Calculated properties

Crystal	Method	v_L (polycrystal) [km s⁻¹]	Aggregate shear-wave velocity V_S [km s⁻¹]	Debye temperature from elastic constants [K]	observed
zincblende cadmium telluride	PET-OMat-S (machine-learned potential)	3.055	1.521	153.4	longitudinal speed of sound = 3.35 km/s (zincblende), transverse speed of sound = 1.7 km/s (zincblende, 300 K), Debye temperature = 162 K